At the r2SCAN level, triclinic RhGeF6 [P-1, No. 2] shows a total magnetic moment per atom of 0.12 μ_B/atom. At the r²SCAN+U+rVV10 level, monoclinic NaIn2CrCl6 [P2_1/c, No. 14] shows a total magnetic moment per atom of 0.00 μ_B/atom.